DFT results

## near-interface V_O plus H for Al2O3 on As-terminated GaAs(001), interface 1 (upper GaAs(001), As-terminated, against Al2O3) + 1.8 Å into a-Al2O3
HISS results
remark: one site in one model; a metastable level in HSE06; the glass itself may hold the carrier; its depth differs with its charge; the same calculation in HSE06 missed its lab check
transition level above valence band of GaAs (+1/0): 1.14 eV